Compound & Symmetry & Case & Method & Remark & Result \\
\hline
MgLa2Cu3Zn4 & P-4m2 & neutral Cu-on-Mg antisite, 40-atom cell, from the pure elements & DFT-LDA & doubtful: it includes the strain energy of another functional's geometry & formation energy 0.4 eV \\
CdAg₂SiS₄ & Pmn2₁ & W(Cd) center, 1 of 4 replaced & r2SCAN+rVV10 & doubtful: it includes the strain energy of another functional's geometry & substitution energy 4.1 eV \\